Calculated properties

At the rev-vdW-DF2//r2SCAN+rVV10 level, the reaction Ba(CO)2* + 2 F* → Ba vacancy + BaF2(CO)2(g) at a top Ba atom (originally bonded to 7 F) on BaF2 (111) surface (lateral cell area of 1.48 nm²) (remark: not checked against measurements; a state may be metastable) shows an E_des of the etch product of 5.31 eV. At the r2SCAN molecular dynamics level, one impact of a neutral 25 eV Ar atom on α-quartz SiO2(0001) with 9.7 geminal silanols per nm², after adding 2.8 HCl per nm² (incident along the normal, aimed at a point 0.1 Å from the highest Si atom, on a line that passes 1.83 Å from H 1.2 Å above the top and 1.46 Å from H 0.7 Å above the top, slab at 0 K, depths below the host's highest atom, negative above it) (remark: the total energy wasn't well conserved; one trajectory, not a mean) shows a projectile's kinetic energy 38.7 fs into the simulation of 14.06 eV, a projectile's kinetic energy 48.8 fs into the simulation of 3.82 eV, a projectile's kinetic energy 72.2 fs into the simulation of 1.10 eV, a projectile's kinetic energy 123.5 fs into the simulation of 1.21 eV, a projectile's kinetic energy 199.5 fs into the simulation of 1.19 eV and a projectile's kinetic energy 250.7 fs into the simulation of 1.20 eV. According to TASK on r2SCAN+rVV10 geometries, a metal-ferroelectric-metal stack of (111)-oriented Pca2_1 Hf0.5Zr0.5O2 and Rh(111) electrodes at zero bias (6 cation planes thick, ordered alloy, fcc Rh strained to fit the film, abrupt single-domain model, polarization counted from cubic fluorite, with 1/2 O added and 1/2 H added for each outermost cation at its top interface, polarized toward the top interface) (remark: the same calculation in HSE06 missed its lab check) has an n-type SBH (polarization away from the interface) of 2.55 eV, an electron barrier Φe at the interface with positive bound polarization charge of 2.99 eV, a hole Schottky barrier height with polarization pointing away from the interface of 2.77 eV and a Φp (P pointing toward the interface) of 2.33 eV. At the r²SCAN level, Se replacing a dangling-bond N atom whose three back-bonds go to Ga, near the Si3N4/GaN interface on the polar faces of GaN (1.1 Å into the GaN from its (000-1) nitrogen-face interface with Si3N4 (interface 2)) (remark: one site in one model; a metastable level in HSE06; the carrier is trapped on other atoms nearby; the same calculation in HSE06 missed its lab check) shows a thermodynamic charge-state transition energy (+1/0) from the valence band top of GaN of 0.76 eV. According to r²SCAN, substitutional N next to substitutional Sn (NSi–SnSi) in diamond cubic Si (net magnetization 1 μB (q = 0), 0 μB (q = -1)) (remark: from an extrapolated curve; such barriers missed their lab check, and real ones can be far lower) has a classical activation energy for hole capture at charge -1, from the CC diagram of 0.24 eV. At the PBEsol on HSE06 geometries level, a Hg atom occupying a Ge lattice site (HgGe) in rutile GeO2 (space group P4_2/mnm, No. 136) (charge 0, spin 1, about D2h symmetry, nucleus: O with 2 Ge at 1.84 to 1.87 Å and 1 Hg at 2.08 Å, 2.08 Å from the atom with the most spin, mean of 4 alike) shows a ¹⁷O Fermi contact term of -24.3 MHz, an electron–nuclear dipolar coupling constant T for ¹⁷O (A∥ = A_iso + 2T) of -17.7 MHz, a ¹⁷O CQ of 9.05 MHz and a local spin population from Voronoi analysis of 0.209 electrons. According to rev-vdW-DF2//r2SCAN+rVV10, the etch step F2(g) → F (on a further Ge) + F (on the site's own Ge), with none of the surface's bonds parted, though Ge-Ge is stretched to 3.0 Å (the first reaction of F2 near the Ge-Ge back bond of (*Ge)2(*GeH)GeH) on H-Ge(100) surface (2×1, 1 H on each dimer atom) (periodic slab with a lateral area of 1.28 nm²) (remark: not checked against measurements) has an E_rxn (product minus isolated reactants) of -4.47 eV. According to RPBE//rev-vdW-DF2, the elementary step Ti(CH3CH(CH3)O)4* → Ti(CH3CH(CH3)O)3* + CH3CH(CH3)O* on an I-precovered (4.4 nm⁻²) Si-terminated C54-TiSi2(111) slab (simulation cell of 1.82 nm² in the surface plane) (remark: the surface itself rearranges; the layer rearranges into a higher form than its reference, and a lower one may exist; only an estimate, as no saddle converged; the reactant is unbound in this method, so this means little) has a transition-state energy relative to the adsorbed reactant of 3.08 eV. At the LDA level, polar orthorhombic (Pca21) HfO2 with Ba on 3.12% of the cation sites and Ta on 6.25% of the cation sites (fully relaxed, single Hf29Ta2BaO64 SQS) (remark: not checked against measurements) shows a bulk modulus K (VRH) of 223 GPa and a G_VRH of 112 GPa. At the ωB97X-D3(BJ) level, the gas-phase ligand exchange Rh(EtCp)(CO)2 + AlCl3 → RhCl(CO)2 + Al(EtCp)Cl2 shows a relative entropy ΔS of the singlet TS in step 1 of 2 at 298 K and 1 bar (separated reactants as zero) of -186.4 J/(mol K) and a change in zero-point energy from the free reactants to the transition state of step 1 of 2 on the singlet surface of -0.1 kJ/mol. According to dielectric-dependent range-separated hybrid r2SCAN, paired Nb_W and C_Se substitutionals at adjacent sites in free-standing monolayer 2H-WSe2 (remark: such values missed their lab check) has a (0/+) CTL above the VBM of 0.18 eV, a (0/+) CTL below the CBM of 2.40 eV, an ε(+1/0) − E_vac of -5.59 eV, a (−/0) CTL above the VBM of 0.98 eV, a (−/0) CTL below the CBM of 1.60 eV and an ε(0/-1) − E_vac of -4.79 eV. According to r2SCAN+rVV10, a C atom (in C4H10O3P; bonded to 2 H and 2 C; one of 2 alike) of reacted BuPO3H2 (split into C4H10O3P (on Hf) and H (on O)) on amorphous HfO2 with 6.7 OH per nm² (coverage 0.42 per nm²) (remark: one small patch, and a learned potential made the glass; other products may be lower) has a distance from C to its nearest bonded H neighbour of 1.09 angstrom, a distance from C to its farthest bonded H neighbor of 1.10 angstrom, an interatomic distance between bonded C atoms of 1.53 angstrom and a height h above the top non-H atom of the adsorbate-free slab of 1.7 angstrom. According to HSE, P on N's site next to interstitial Ga in wurtzite GaN (space group P63mc) (in its lowest form at each charge) (remark: not checked against measurements) has a formation enthalpy change ΔHf of the defect (q = +3, EF = E_VBM) at -1.5% hydrostatic volumetric strain of 536 meV, a formation enthalpy change ΔHf of the defect (q = +3, EF = E_VBM) at +1.5% hydrostatic volumetric strain of -524 meV, a strain-induced shift in formation energy under -2% in-plane biaxial strain on (001), q = +3, EF = E_VBM of 1281 meV, a strain-induced shift in formation energy under +2% in-plane biaxial strain on (001), q = +3, EF = E_VBM of -800 meV, a strain-induced shift in formation energy for the lowest-energy defect orientation, uniaxial stress along [100], -1% strain, q = +3, EF = E_VBM of 316 meV and a strain-induced shift in formation energy for the lowest-energy defect orientation, uniaxial stress along [100], +1% strain, q = +3, EF = E_VBM of -114 meV. According to HSE06 on r2SCAN geometries, a Zn atom (bonded to 4 O; 3.58 Å from the defect) at an O vacancy holding one H (charge +1; as H on metal; the missing O was bonded to 2 In and 2 Ga; nearest metals Ga at 1.9 Å, In at 2.3 Å, Ga at 2.5 Å, In at 2.8 Å and Ga at 3.6 Å) in amorphous In-Ga-Zn oxide (In:Ga:Zn = 2:3:1) (remark: such values missed their lab check; a learned potential made the glass) has a ⁶⁷Zn quadrupolar coupling constant C_Q of 31.9 MHz. At the HSE06-D3//r2SCAN+rVV10 level, Cl2* on rutile TiO2(110) fluorinated with 5.2 on-top and 5.2 bridging F per nm² (associative (non-dissociative) adsorption at 0.87 nm⁻²) (remark: not checked against measurements; depends on the slab's thickness; the surface is metastable, as it has a lower form) shows an adsorbate binding energy Eb (more negative = stronger binding) of -0.31 eV. At the BEEF-vdW on rescaled rev-vdW-DF2 geometries level, out-diffusion of hydrogen at the (111) face of palladium (H coverage 10.1 nm⁻² (6 per cell), least strongly bound atom, lowest-energy site at depth 2.15–4.3 Å → lowest-energy subsurface site at depth ≤ 2.15 Å, others stay on the surface) (remark: not checked against measurements) shows an Ea (overall, without ZPE) of 0.11 eV. At the HSE level, a Ga-on-As antisite defect next to a S atom occupying an As lattice site (GaAs–SAs) in zincblende GaAs (space group F-43m, No. 216) (charge +1, spin 1, about Cs symmetry, nucleus: As with 4 Ga at 2.45 to 2.47 Å, 4.02 Å from the atom with the most spin, mean of 2 alike) (remark: the ground state is unsure; the isotropic part lacks core polarization; in a test radical the isotropic part was over 25% off the all-electron value) shows an isotropic part of the ⁷⁵As hyperfine interaction of 18.6 MHz and a b(⁷⁵As) (anisotropic hf term, A∥ = a + 2b) of 11.8 MHz. According to PW6B95-D3(BJ)//ωB97X-D3(BJ), the gas-phase conversion of BBr2F to BBrF2 via protonolysis by HF with release of HBr (remark: the same calculation in ωB97M-V missed its lab check on activation energies) has an enthalpy barrier at 298 K with respect to the free reactants on the singlet potential energy surface of 43.2 kJ/mol. At the ωB97M-V/SMD//B3LYP-D4 level, the cleavage of the Si–Si bond in the Si cluster model SiH(SiH3)2-SiH3 by aqueous OH⁻ (microsolvated by 6 extra waters, 1 mol/L etchant, associative route) (remark: this method missed its lab check) shows a gas-phase electronic contribution to ΔG‡ at 25 °C of -47.5 kJ/mol, a solvation contribution to the Gibbs free energy of activation (implicit solvent, 25 °C) of 46.9 kJ/mol, a ZPE correction to the activation free energy at 25 °C of 9.4 kJ/mol, a ΔH‡_thermal (25 °C, excl. ZPE) of 2.4 kJ/mol and an entropic contribution (−TΔS‡) to the Gibbs free energy of activation at 25 °C of 48.1 kJ/mol. At the r2SCAN+rVV10 level, polar orthorhombic (Pca21) ZrO2 with Sn on 6.25% of the cation sites ((001) film at -2% biaxial strain, one quasi-random Zr30Sn2O64 cell, uniform polarization reversal through the tetragonal structure) (remark: this method missed its lab check; real films switch at far lower fields) shows an intrinsic Ec from the steepest slope of the path (forward) of 11.2 MV/cm and an intrinsic coercive field from the maximum slope of the switching path, backward of 12.0 MV/cm. According to HSE06 on r2SCAN geometries, an O atom (bonded to 3 Ga; 3.57 Å from the defect) at an O vacancy (charge 0; the missing O was bonded to 2 Ga and 1 Zn; nearest metals Ga at 1.7 Å, Ga at 1.7 Å, Zn at 2.8 Å, Ga at 3.2 Å and Ga at 3.3 Å) in amorphous 1:3:2 indium-gallium-zinc oxide (remark: such values missed their lab check; a learned potential made the glass) has a NQCC C_Q for ¹⁷O of 6.58 MHz. According to r²SCAN, an O atom (bonded to 4 Zn; 3.93 Å from the defect) at interstitial H (charge +1; as a hydroxyl; nearest metals Zn at 2.4 Å, Zn at 2.4 Å, Zn at 2.6 Å, Zn at 2.6 Å and In at 2.7 Å) in amorphous ternary oxide containing indium and zinc in a mole ratio of 1 to 5 (remark: such values missed their lab check; a learned potential made the glass) has a NQCC C_Q for ¹⁷O of 2.80 MHz and a quadrupolar asymmetry parameter ηQ of 0.49. At the ωB97X-D3(BJ) level, the gas-phase oxidative addition W(CO)5 + H2S → WH(SH)(CO)5 (remark: the path may end in a higher isomer of the product) shows a S···H separation in the product after cleavage of this bond of 4.03 angstrom, a Mayer's bond order for the ruptured sulfur-hydrogen bond in the reaction product of 0.04, a newly formed W–S bond distance in the product of 2.49 angstrom, a Mayer bond order (MBO) of the newly formed W–S bond in the product of 0.91, a newly formed W–H bond distance in the product of 1.73 angstrom and a Mayer bond order (MBO) of the newly formed W–H bond in the product of 0.68. According to HSE06 ΔSCF, an O atom (bonded to 1 H at 0.97 Å, 1 Ga at 1.98 Å, 1 Zn at 2.22 Å and 1 In at 2.24 Å; bonded to the added H; 3.1 Å into the amorphous InGaZnO4 from the interface) at Mg on Ga's site with added H (charge 0; 3.3 Å into the amorphous InGaZnO4 from the interface) in a stack of amorphous SiO2 on amorphous InGaZnO4 (model 2) (remark: atoms' shifts narrowly missed their lab check; one small model of the interface) has an O 1s binding energy shift with respect to the same atom without the defect of 2.10 eV. According to rev-vdW-DF2, the reaction HCHO* → HCO* + H* on Ru(0001) precovered with 1.3 dmpd per nm² (1.59 nm² cell, dmpd: 2,4-dimethylpentadienyl) (remark: not checked against measurements; an adsorbed state may be short-lived) has a reaction energy for separately adsorbed reactants and products of -0.33 eV. According to ωB97M-V//ωB97X-D3(BJ), the homogeneous gas reaction in which SnH3Cl and AlH3 swap ligands to yield SnH4 and AlH2Cl (remark: not checked against measurements) has a H(products) − H(reactants) at 298 K of -80.3 kJ/mol, a free enthalpy of reaction ΔrG at 100 °C and 1 bar of -79.7 kJ/mol, a free enthalpy of reaction ΔrG at 200 °C and 1 bar of -79.5 kJ/mol, a free enthalpy of reaction ΔrG at 300 °C and 1 bar of -79.2 kJ/mol and a free enthalpy of reaction ΔrG at 400 °C and 1 bar of -79.0 kJ/mol. According to PBEsol on HSE06 geometries, a P-on-In antisite defect next to a vacancy on the In sublattice (PIn–VIn) in zincblende InP (space group F-43m, No. 216) (charge 0, spin 1/2, about Cs symmetry, nucleus: P with 4 P at 2.18 to 2.27 Å, part of the defect, 6.6 Å from the atom with the most spin) (remark: a lower, rearranged state exists) has a local spin population from Voronoi analysis of 0.000 electrons. According to r²SCAN, an O atom (bonded to 2 Ga and 1 Zn; 3.60 Å from the defect) at interstitial H (charge +1; as a hydroxyl; nearest metals Ga at 2.4 Å, Ga at 2.5 Å, Ga at 2.9 Å, Ga at 3.0 Å and Ga at 3.0 Å) in amorphous ternary oxide containing gallium and zinc in a mole ratio of 5 to 1 (remark: not checked against measurements; a learned potential made the glass; without the cell's charged background, about 0.2 eV higher per unit of positive charge; with the core hole its sign may differ) has an O 1s BE shift (initial state only) vs. mean O BE of the defect-free film of -0.20 eV and an initial-state chemical shift of the O 1s XPS binding energy from the same atom's defect-free value of -0.03 eV. According to RPBE, Rh (space group Fm-3m, No. 225) (pure shear stress on the (110) plane in the [1-10] direction) has a Cauchy shear stress at 1.4% shear strain of 1.56 GPa, a Cauchy shear stress at 3.5% shear strain of 3.87 GPa, a Cauchy shear stress at 7% shear strain of 7.51 GPa, a Cauchy shear stress at 10.5% shear strain of 10.8 GPa and a Cauchy shear stress at 14% shear strain of 13.6 GPa. At the DD-RSH-CAM level, Ti in an interstitial position (Ti(i)) in cubic Dy2O3 (remark: a lower state may be missing; this method missed its lab check on levels) shows a zero-phonon energy for electron capture at a centre of charge +4 of 3.59 eV, a lattice relaxation energy for electron capture by the +4 charge state of 1.53 eV, a peak photon energy emitted if electron capture by the +4 charge state is radiative of 2.06 eV and a spectral width of the emission at T = 300 K (e⁻ capture, initial q = +4) of 0.86 eV. According to RPBE ΔSCF on r2SCAN+rVV10 geometries, a surface Ti atom (bonded to H and 5 N; level with the adsorbate-free surface's top heavy atom) beside reacted BuPO3H2 (split into C4H10O3P (on Ti) and H (on Ti)) on bare TiN(100) (coverage 0.56 per nm²) (remark: its lab check passed, but had no case like this; other products may be lower) has a Ti 2p3/2 CLS relative to the substrate component of 0.15 eV. At the PBEsol ΔSCF on r2SCAN+rVV10 geometries level, a C atom (in C5H12AlO; bonded to 3 H and Al) of reacted AlMe2(OiPr) (split into C5H12AlO (on Ta) and H (on Ta)) on clean Ta(110) (adsorbate coverage of 0.81 per nm²) (remark: not checked against measurements; other products may be lower; a charge-transfer final state, so the main line may lie higher) shows a C 1s core-level shift vs. C bonded to 3 H and Al in gaseous AlMe2(OiPr) (adsorbate-free surface work function added) of -0.96 eV.